Calculated properties

crystal; case; theory; remark; shortest C-Ru distance (adsorbate C, surface Ru) [Å]; shortest O-Ru distance (adsorbate O, surface Ru) [Å]; maximum C-C bond length within the adsorbate [Å]; largest Ru-O bond length inside the adsorbate [Å]; largest C-O bond length inside the adsorbate [Å]
Ru(acac)3 adsorbed on Ru(0001); acac: acetylacetonate; rev-vdW-DF2; an adsorbed state has a lower form, perhaps behind a barrier; 2.14; 2.04; 1.52; 2.07; 1.41